With r2SCAN+rVV10, we obtain for rock-salt NbC (Fm-3m) a density of states within about 0.2 eV of the Fermi energy of 0.358 states/eV per atom, an avg. Fermi velocity v$_{F}$ of 8.328 10⁵ m/s, an unscreened plasma energy averaged over polarisation directions of 7.560 eV and a product of resistivity and electron mean free path, averaged over directions of 7.222 10⁻¹⁶ Ω m².
With PW91, we obtain for CuSbF$_{4}$ (Cmmm, No. 65) (at 6 GPa) (remark: doubtful) a density of states within about 0.2 eV of the Fermi energy of 0.480 states/eV per atom.